DFT results

Formula, System, Theory, Remark, Result
clean (111) surface of aluminum, "surface Al atom (bonded to 8 Al, and to 2 O of the adsorbate; 0.2 Å above the adsorbate-free surface's top heavy atom) beside reacted dicobalt hexacarbonyl tert-butylacetylene (rearranged), at a coverage of 0.91/nm²", r²SCAN ΔSCF on r²SCAN+rVV10 geometries, "its lab check passed, but had no case like this; other products may be lower", "EB(Al 2p3/2) (EF = 0, calibrated to one experimental line) 73.66 eV; Al 2p3/2 binding energy shift relative to the substrate peak 1.01 eV; Al 2p3/2 core-level shift excluding final-state screening, relative to the same line of the substrate 0.85 eV; relaxation contribution to the Al 2p3/2 chemical shift with respect to the substrate peak 0.16 eV"
clean (0001)-oriented α-Al₂O₃ surface, "surface Al atom (bonded to 3 O and H; 0.4 Å above the adsorbate-free surface's top heavy atom) beside intact adsorbed SiH3Cl, at a coverage of 0.73/nm²", HSE06 ΔSCF on r²SCAN+rVV10 geometries, "its lab check passed, but had no case like this; partly dissociated, with a bond stretched by over 18%; its calibration, in a metal, may not carry over; at best metastable, as a reacted form is lower; a bond of the surface opens", "Al 2p3/2 BE (vs. E_vac of the adsorbate-free surface, one-point calibration to experiment) 79.02 eV"
hydroxylated monoclinic HfO₂ (001) facet with 7.6 μ-OH groups per nm², "Al atom (in CH3AlCl; bonded to C and Cl, and to 3 O of the surface) of the adsorbed product of the step O-H* + AlMe2Cl → O-AlMeCl* + CH4, at a coverage of 0.95/nm²", PBEsol ΔSCF on r²SCAN+rVV10 geometries, "its lab check passed, but had no case like this; its calibration, in a metal, may not carry over; the product may have lower forms", "Al 2p3/2 BE (vs. E_vac of the adsorbate-free surface, one-point calibration to experiment) 78.41 eV"
AlN(0001) with 3/4 ML of F (1 ML = one per top-layer Al atom), "surface Al atom (bonded to 3 N; 2.1 Å below the adsorbate-free surface's top heavy atom) beside intact adsorbed GaMe3, at a coverage of 1.00/nm²", r²SCAN ΔSCF on r²SCAN+rVV10 geometries, "its lab check passed, but had no case like this; the slab has an unscreened polarization field; the slab's own field lowers the top's lines by roughly 0.55 eV against the substrate's; its calibration, in a metal, may not carry over; at best metastable, as a reacted form is lower; a bond of the surface opens", "Al 2p3/2 BE (vs. E_vac of the adsorbate-free surface, one-point calibration to experiment) 80.77 eV"